Calculated properties

formula	space group	case	method	remark	E_f [eV]
SnGe5N8	#216	neutral vacancy on the Ge sublattice (6-fold site), 28-atom supercell, referenced to the pure elements	MACE-MPA-0 (machine-learned potential)	-	6.33
Ta3NbN4O4	Cm	neutral N vacancy (next to 2 Ta), 36-atom cell, from the pure elements	LDA	doubtful: it includes the strain energy of another functional's geometry	4.48
rock salt BaS	-	neutral vacancy on the S sublattice, supercell size: 32 atoms, chemical potential limit: S-rich	SevenNet-0+D3(BJ) (machine-learned potential)	-	3.63
BiTeI	#156	neutral I-on-Te antisite, 27-atom supercell, referenced to the pure elements	PBE+D3(BJ)	-	0.25
GaSb	P3m1	neutral Ga vacancy, 36-atom cell, Ga-rich	SCAN	doubtful: it includes the strain energy of another functional's geometry	2.37
Ti3MoAl2N2	#156	neutral vacancy on the Mo sublattice, 32-atom supercell, referenced to the pure elements	GGA-PBE	-	1.16
GeSb2Te4	-	neutral vacancy on the Te sublattice (next to 6 Sb) in a sheet, 28-atom supercell, referenced to the pure elements	PET-MAD-S 1.6 (machine-learned potential)	-	1.57
HfSnS2Se2	#6	neutral Se-on-Sn antisite, 24-atom supercell, referenced to the pure elements	GGA-PBE	doubtful: it includes the strain energy of another functional's geometry	1.07
Ga2AlAs3	P3m1	neutral As vacancy (next to 4 Ga), 24-atom cell, from the pure elements	revPBE	doubtful: it includes the strain energy of another functional's geometry	2.78
Ga2AsBi	#115	neutral vacancy on the As sublattice, 32-atom supercell, referenced to the pure elements	PBEsol+D3(BJ)	doubtful: it includes the strain energy of another functional's geometry	2.94
WMoSe4	#187	neutral interstitial H atom, 24-atom supercell, referenced to the pure elements	vdW-DF-cx	doubtful: it includes the strain energy of another functional's geometry	0.93
GaAlAs2	#1	neutral vacancy on the As sublattice (site 4 of 4), 32-atom supercell, referenced to the pure elements	GGA-PBEsol	-	3.69